DFT results

HSE06-D3(BJ)//r2SCAN+rVV10 gives the etch step (*O)2SiF2 + HF(g) → (*O)SiF3 + *OH (HF breaking the Si-O back bond; once the site has reacted with 1 HF) on α-cristobalite SiO2(101) with a single-silanol density of 4.9 × 10^14 cm⁻² (1.63 nm² cell) (remark: r2SCAN+rVV10 missed its lab check on barriers; a higher saddle may lie on the way) an intrinsic barrier from the adsorbed state of 1.48 eV, an energy of the TS referenced to the separated reactants of 0.86 eV and a reverse activation energy of 1.05 eV.
r²SCAN gives the tin–carbon complex (Sn(Hf)–C(O)) in monoclinic HfO2 (P2_1/c, #14) (charge -2, on the O site with 4 Hf at 2.14 to 2.25 Å, atom: Sn with 1 C at 2.05 Å and 5 O at 2.07 to 2.34 Å, part of the defect) a ground-state Bader charge of Sn of 2.25 e.
r²SCAN gives an O atom (bonded to 1 In and 3 Zn; 2.59 Å from the defect) at an O vacancy holding one H (charge -1; as H on metal; the missing O was bonded to 3 In and 1 Zn; nearest metals In at 1.7 Å, Zn at 2.0 Å, Zn at 2.2 Å, Zn at 2.7 Å and Zn at 3.0 Å) in amorphous indium-zinc oxide (1:3 In:Zn) (remark: not checked against measurements; a learned potential made the glass; it may ionize in a larger cell; metals trap two of the electrons, and in HSE06 such forms are almost never as stable as charge +1; without the cell's charged background, about 0.2 eV higher per unit of positive charge; with the core hole its sign may differ) an initial-state chemical shift of the O 1s binding energy from its mean in the defect-free film of -0.12 eV and an O 1s BE shift (initial state only, same atom, defective minus pristine) of -0.26 eV.
DD-PBE0 on r2SCAN+rVV10 geometries predicts that anatase-type TiO2 with Hf occupying 1 of the Ti sites in 8 formula units ((101) film at +2% biaxial strain, space group P1) (remark: not checked against measurements) has a theoretical E_gap of 3.64 eV.
harmonic transition-state theory on r2SCAN+rVV10//rev-vdW-DF2 predicts that Ru(C2H5)(CO)(a) → Ru(C2H5)(a) + CO(a) on the ruthenium (10-15) surface (remark: the same calculation in rev-vdW-DF2 missed its lab check on barriers) has a log10 of the forward rate constant in s⁻¹ at 200 °C of 11.8, a log10 of the forward rate constant in s⁻¹ at 300 °C of 12.0, a log10 of the forward rate constant in s⁻¹ at 400 °C of 12.2 and a log10 kb (s⁻¹ per site, unit coverages) at 300 °C of 9.5.
PBEsol on rescaled r2SCAN geometries gives decohesion between adjacent (010) planes in titanium silicide TiSi2 (Fddd, #70) (C54 structure, axes b < a < c, cut between atomic planes 1.20 Å apart, with Ti and Si outermost on both sides) (remark: not checked against measurements) an ideal work of separation to form two surfaces relaxed with (1×1) periodicity of 4.74 J/m², a sum of the unrelaxed surface energies of the two cleavage faces (γ1 + γ2) of 4.93 J/m² and a maximum traction under rigid separation (estimated at the r2SCAN peak-traction opening) of 33.9 GPa.
r²SCAN predicts that Ti at the coincidence interface of Ru(0001) with Ti-terminated TiN(111) (substituting on the most compressed Ru site, one solute atom per 1.01 nm², matched at 16:13 surface cells, rotated by 13.9°, TiN strained by 0.3% and 0.3%) (remark: not checked against measurements; an idealized interface, with no sites tried inside the TiN) has a ΔE_seg (bulk Ru substitutional reference, negative = exothermic segregation) of -0.08 eV.
r²SCAN predicts that the 180° domain wall on (21-30) in wurtzite InN (an IDB* with a kink every 2½ cells, whose step moves those kinks, at +2% biaxial strain across the polar axis) (remark: not checked against measurements; one structure has almost no gap) has a domain wall energy of 209.4 mJ/m² and an energy barrier for domain-wall motion by one step, per unit area of 106.0 mJ/m².
r2SCAN+rVV10 predicts that the reaction HfCp(NMe2)3 → C11H22HfN3* + H* (by C-H scission; HfCp(NMe2)3 = (cyclopentadienyl)tris(dimethylamido)hafnium) at a full inhibitor layer of butanal (bound by butanal → C4H7O* + ½ H2; 4.0 per nm²), less one molecule per cell, on clean W(110) (1.48 nm² cell) (remark: not checked against measurements; other bonds change too) has a reaction energy from the separated reactants to the adsorbed products of -2.13 eV.
r2SCAN+rVV10 gives a single Bi adatom on Mo(110) (remark: this method missed its lab check on metal adatoms) an Eb of the adatom relative to the free atom (negative = bound) of -4.393 eV.
r2SCAN+rVV10 gives MeOH adsorbed on TiN(111), with a full layer of O in the places of the next N, and H on one O in three (coverage 1.08 per nm², intact) (remark: not checked against measurements; an idealized termination) an electronic adsorption energy ΔE_ads, exothermic negative of -0.71 eV.
r2SCAN+rVV10 gives polar orthorhombic ZrO2 with Ti substituting for 6.25% of the cations ((001) film at -1% biaxial strain, one quasi-random Zr30Ti2O64 cell) an ECN(Ti) of 6.1, an average bond distance of Ti to its bonded neighbors of 2.019 Å, an ECN(Zr) of 6.8, an average bond distance of Zr to its bonded neighbors of 2.137 Å, an ECN(O) of 3.4 and an average bond distance of O to its bonded neighbors of 2.126 Å.
r2SCAN+rVV10//rev-vdW-DF2 gives CH4 on Rh(111) with 4.0 preadsorbed CH per nm² (1.01 nm² cell) (remark: the same calculation in rev-vdW-DF2 missed its lab check on clean surfaces; the slab's lower magnetic state isn't used) an adsorbate binding energy (negative = attractive) of -0.22 eV and a shift in adsorption energy vs. the clean surface (positive if weaker) of -0.01 eV.
ωB97M-V//ωB97X-D3(BJ) predicts that the gas-phase dissociative ionization e⁻ + Mo(CO)(PMe3) → Mo(CO) + PMe3⁺ + 2 e⁻ (remark: not checked against measurements) has a thermodynamic threshold (T = 0 K) of 9.30 eV.
transition-state theory with Eckart tunneling on PW6B95-D3(BJ)//ωB97X-D3(BJ) gives the gas-phase reaction Hf(CH3O)3Cp + cyclo[CH2SiH2CH2SiH2] → Hf(CH2SiH2CH2SiH2(cyclo[CHCHCHCHCH]))(CH3O)3 (second reactant: a molecular model of a carbosilane ring of two Si; surface modeled: a low-k organosilicate) (remark: not checked against measurements; another of the model's groups binds in the highest saddle, which may lie too low) a log10 k_HPL at 100 °C (k in cm³/molecule/s) of -39.8, a log10 k_HPL at 200 °C (k in cm³/molecule/s) of -34.8, a log10 k_HPL at 300 °C (k in cm³/molecule/s) of -31.5 and a log10 k_HPL at 400 °C (k in cm³/molecule/s) of -29.2.
GGA-PBEsol predicts that wurtzite Al0.83Sc0.17N with La on 12.5% of the cation sites (stress-free, one quasi-random Al34Sc8La6N48 cell, single domain) (remark: not checked against measurements) has an elastic stiffness constant C11 of 237 GPa, an elastic stiffness constant C12 of 132 GPa, an elastic stiffness constant C13 of 113 GPa, an elastic stiffness constant C33 of 216 GPa and an elastic stiffness constant C44 of 72 GPa.